Calculated properties

Compound & Space group & System & Method & Remark & Result \\
\hline
WMoN₂ & P3̄m1 & -1% (0001) biaxial strain & DFT (PBEsol) & doubtful: the k-mesh, or the interpolation on it, may be too coarse & average DOS within approximately ±0.2 eV of the Fermi level 0.457 states/eV per atom \\
WRu₃N₄ & P3̄m1 & - & DFT (r2SCAN) & - & average DOS within approximately ±0.2 eV of the Fermi level 0.930 states/eV per atom \\
W₄GaAlC₂ & P6̄m2 & uniaxial strain ∥ [0001]: +1% & SCAN & - & average DOS within approximately ±0.2 eV of the Fermi level 0.547 states/eV per atom \\
AlSbP₂Br₂ & P2/m & - & DFT (PBE) & - & average DOS within approximately ±0.2 eV of the Fermi level 0.249 states/eV per atom \\
Ag₃Sn₄ & I4/mmm & in the Ag₃In₄ lattice & DFT (r2SCAN) & - & average DOS within approximately ±0.2 eV of the Fermi level 0.439 states/eV per atom \\
ScCu2PS2 & I4/mmm & - & DFT (PBEsol) & - & average DOS within approximately ±0.2 eV of the Fermi level 0.732 states/eV per atom \\
YAl3Te4 & I422 & - & r²SCAN+rVV10 & - & average DOS within approximately ±0.2 eV of the Fermi level 0.568 states/eV per atom \\
Ag₂SeP & R3̄m & pressure: 2.5 GPa & DFT (PBEsol) & - & average DOS within approximately ±0.2 eV of the Fermi level 0.487 states/eV per atom; ⟨v_F⟩ 7.423 10⁵ m/s \\
Ge₃C & P4̄m2 & +1.2% (110) biaxial strain & GFN1-xTB (tight binding) & - & average DOS within approximately ±0.2 eV of the Fermi level 0.019 states/eV per atom; energy relative to the unstrained structure 2.562 meV/atom; avg. in-plane stress (+ = tension) 1.798 GPa \\
vanadium dioxide & I4₁/amd & pressure: 3 GPa & DFT (PBEsol) & - & average DOS within approximately ±0.2 eV of the Fermi level 0.637 states/eV per atom; spin polarisation of the electronic states near the Fermi level 95.89 %; largest local spin magnetic moment μ_spin 0.945 μ_B \\
Ti₅Nb & Pmmm & +1.2% (010) biaxial strain & optB88-vdW & - & average DOS within approximately ±0.2 eV of the Fermi level 1.880 states/eV per atom; avg. in-plane stress (+ = tension) 0.178 GPa \\
Co3Fe & Pm-3m & - & r²SCAN+rVV10 & - & average DOS within approximately ±0.2 eV of the Fermi level 0.568 states/eV per atom; ⟨v_F⟩ 5.194 10⁵ m/s; spin polarisation of the electronic states near the Fermi level -58.51 %; largest local spin magnetic moment μ_spin 2.811 μ_B \\
dicobalt silicide & P6₃/mmc & - & DFT (PBEsol) & - & average DOS within approximately ±0.2 eV of the Fermi level 0.939 states/eV per atom \\
titanium(III) fluoride & - & two-dimensional crystal, biaxially strained in plane by +2% & DFT (PBEsol) & - & average DOS within approximately ±0.2 eV of the Fermi level 1.007 states/eV per atom; spin polarisation of the electronic states near the Fermi level 100 %; largest local spin magnetic moment μ_spin 0.831 μ_B \\
PtHg₂ & P4/mmm & uniaxial strain ∥ [110]: -3% & DFT (r2SCAN) & - & average DOS within approximately ±0.2 eV of the Fermi level 0.324 states/eV per atom; energy relative to the unstrained structure 1.801 meV/atom; uniaxial stress (tension positive) -0.975 GPa \\
La2Au2GeIn & P3m1 & +2% uniaxial strain along [1-100] & revPBE+D3(BJ) & - & average DOS within approximately ±0.2 eV of the Fermi level 0.615 states/eV per atom \\